Simulation summary

Compound	Symmetry	Case	Functional	Remark	Result
cubic BaSrZnAg	F-43m, #216	-	WC	-	density of electronic states g(E) within roughly 0.2 eV on either side of the Fermi level 0.731 states/eV per atom; average band velocity magnitude at EF 4.835 10⁵ m/s
rhombohedral In2PbI6	R3, #146	-	PET-OMat-S (machine-learned potential)	-	cell volume per atom 45.4 Å3/atom
ErMo5	P4/mmm	-	PBEsol	-	density ρ 10.79 g/cm^3; mean nearest-neighbour distance 2.730 Å; lattice parameter a 3.148 Å; cell length c 10.05 Å; avg. NN distance at the Er site (12 neighbors) 3.031 Å
monoclinic PbMg2SeTe2	Cm, #8	-	HISS	-	calculated min. direct gap 2.639 eV
tetragonal MgCd2Be2Te5	I-4m2, #119	[001], [110] shear strain component = +2.25%	r2SCAN	-	mean nearest-neighbour distance 2.642 Å; shortest Mg–X distance (X in the first shell) 2.754 Å; maximum distance from Mg to its first-shell neighbors 2.765 Å
LaAuAl	C2/m	-	PBEsol	without LO-TO splitting	ω_max(Γ) 293 cm^-1
orthorhombic RbCuS	Cmcm, #63	-	PBEsol	-	εs 6.0
orthorhombic SnBi3	Pmm2, #25	-	HSEsol	-	density of electronic states g(E) within roughly 0.2 eV on either side of the Fermi level 0.418 states/eV per atom